* methylated amorphous SiO2 with 2.8 Si-CH3/nm² and 1.4 OH/nm² (model of SiOCH), reaction O-H* + MoOF4 → O-MoOF3* + HF, 1.45 nm² cell: r2SCAN+rVV10 (remark: not checked against measurements; one patch of a glass that a learned potential made; the slab may have a lower form) reaction energy (from the separated reactants to the adsorbed products) -0.61 eV, reaction energy (from the separated reactants to the separated products) -0.03 eV, desorption energy of the gaseous product 0.58 eV
* (-111) facet of monoclinic HfO2 bearing 2.3 terminal and 6.9 bridging chlorine atoms per square nanometer, reaction Cl* + BuSH → SBu* + HCl (BuSH = butanethiol), 1.31 nm² cell, gas at 10 Pa: transition-state theory on optB88-vdW//r2SCAN+rVV10 (remark: not checked against measurements; includes the strain of a crowded layer) Arrhenius activation energy of desorption of the gaseous product (250 °C) 0.31 eV, log10 of the rate constant of desorption of the gaseous product in s⁻¹ (250 °C) 11.7
* borophosphosilicate glass (BPSG) with 3 B and 2 P atoms per 14 Si atoms (Si28B6P4O75 cell), one N2 molecule, at one cell's bottleneck, in a ring of 7 Si, 1 B, 3 P and 11 O atoms, centred 2.39 Å from the nearest atom of the undisturbed glass, closest contact N to O 2.58 Å: rev-vdW-DF2 on r2SCAN+rVV10 geometries (remark: not checked against measurements; the glass is a bond-switching model) barrier to permeation (highest point of the easiest path through the glass, relative to the free gas) 0.59 eV, barrier to diffusion (highest point of the easiest path through the glass, relative to the lowest site) 0.81 eV
* decomposition of surface-bound C2H6 to 2 surface-bound CH3 fragments on nitrogen/titanium-terminated TiN(100): harmonic transition-state theory on RPBE//rev-vdW-DF2 log10 of the backward rate constant in s⁻¹ (300 °C, per site at unit coverages) -9.6, log10 of the reaction probability per collision from the gas (300 °C) -31.3
* substitutional Ta at a site 4.2 Å below the Ru(0001) surface: RPBE on rescaled rev-vdW-DF2 geometries (remark: the same calculation in rev-vdW-DF2 missed its lab check on pure metals) substitution energy (Ta taken from solid Ta, Ru returned to solid Ru) -0.64 eV
* Cu (111), bare, reaction Ru(EtCp)2 → C14H17Ru* + H* (by C-H scission; Ru(EtCp)2 = bis(ethylcyclopentadienyl)ruthenium) at a full inhibitor layer of pyrrole (bound by pyrrole → C4H4N* + ½ H2; 4.0 per nm²), 1.48 nm² cell, gas at 10 Pa: transition-state theory on rev-vdW-DF2//r2SCAN+rVV10 (remark: not checked against measurements; a product has no bond to the surface, and might desorb; with estimated vibrations) log10 of the reverse rate constant in s⁻¹ (250 °C) 4.9
* Y in place of Hf at the 180° domain wall on (010) in polar orthorhombic (Pca21) HfO2, with the tetragonal pattern kept and the polar layers in register, at -1% biaxial strain across the polar axis, charge -1, defect at (0, 0, 0) of the non-polar parent's cell, one defect per 53 Å² of wall: LDA on r2SCAN+rVV10 geometries (remark: not checked against measurements; the wall is held partway through a step, so it depends on the defects' spacing; uncorrected for its images' field, which can attract the wall) binding energy to the wall (positive if they attract) 0.239 eV
* gaseous Mo(NtBu)2H⁻, triplet, anion of: bis(tert-butylimido)hydridomolybdenum: ωB97X-D3(BJ) (remark: a ground state's spin is unsure) zero-point energy 7.001 eV
* dissociative electron capture by gaseous NiBr2 to give NiBr + Br⁻: ωB97M-V//ωB97X-D3(BJ) (remark: not checked against measurements) thermochemical threshold energy at 0 K -0.22 eV
* 4H-SiC in P63mc, As on Si's site next to interstitial C, 4H polytype, charge 0, spin 1/2, on the hexagonal site of Si, about Cs symmetry, nucleus: As with 4 C at 1.77 to 1.93 Å, part of the defect, 1.77 Å from the atom with the most spin: HSE06 (remark: the isotropic part lacks core polarization; in a test radical the isotropic part was over 25% off the all-electron value) isotropic ⁷⁵As hyperfine coupling a -64.5 MHz, axial ⁷⁵As hyperfine coupling b (A∥ = a + 2b) -4.95 MHz
* pristine (101) facet of anatase TiO2, reaction Ti(Me2amd)* + H(Me2amd)(g) → Ti(Me2amd)2* + H* (on O) (Me2amd = N,N'-dimethylacetamidinate) at a top Ti atom (originally bonded to 5 O), 1.55 nm² cell: RPBE//r2SCAN+rVV10 (remark: not checked against measurements; a state may be metastable) reaction energy of the ligand's uptake 0.90 eV
* a-InGaZnO4 model prepared by cooling at 270 K/ps, O atom (bonded to 1 Ga and 2 Zn; 2.74 Å from the defect) at an O vacancy holding one H (charge +1; as H on metal; the missing O was bonded to 1 Ga and 3 Zn; nearest metals Ga at 1.8 Å, Zn at 2.1 Å, Zn at 2.3 Å, Zn at 2.8 Å and Zn at 2.9 Å): LAK on r2SCAN geometries (remark: such values missed their lab check; a learned potential made the glass) quadrupole coupling C_Q of ¹⁷O 4.33 MHz
* gas-phase dissociative ionization e⁻ + GeCl4(NMe3) → GeCl4⁺ + NMe3 + 2 e⁻: ωB97M-V//ωB97X-D3(BJ) (remark: not checked against measurements) thermochemical threshold energy at 0 K 11.58 eV
* bare (0001) face of beta-Si3N4, C atom (in C2H5S; bonded to 2 H, C and S) of reacted EtSH (split into C2H5S (on N and Si) and H (on Si)), coverage 0.67 per nm²: r2SCAN+rVV10 (remark: the surface is metastable, as it has a lower form; other products may be lower) shortest bond length C-H 1.09 Å, longest bond length C-H 1.10 Å, bond length C-C 1.51 Å, bond length C-S 1.82 Å, height above the adsorbate-free surface's top heavy atom 1.8 Å
* gaseous SeH(NCO), name: hydrido(isocyanato)selenium: ωB97M-V//ωB97X-D3(BJ) change in the cation's energy on relaxing from the neutral's geometry -0.20 eV
* Pt (111), bare, reaction Hacac → acac* + H* (by O-H scission; Hacac = acetylacetone (enol)), 1.07 nm² cell: r2SCAN+rVV10 (remark: this method missed its lab check on barriers; its electronic state is in doubt) activation barrier (from the adsorbed state) 0.74 eV, transition-state energy (relative to the separated reactants) -0.78 eV